Simulation summary

Crystal & Case & Functional & Remark & Thermodynamic charge transition level ε(0/-1) above the valence-band maximum of bixbyite In2O3 [eV] \\
\hline
Cu on In's site with added H near the interface of amorphous Al2O3 on bixbyite In2O3(001) & 3.7 Å into the bixbyite In2O3 from interface 1 & DFT-r2SCAN & one site in one model; one charge is only metastable; the same calculation in HSE06 missed its lab check & 2.62 \\